Simulation summary

Within r²SCAN, HfTi₂Fe₃ (P4/mmm) is found to have a Fermi-level density of states of 0.22 per eV per atom.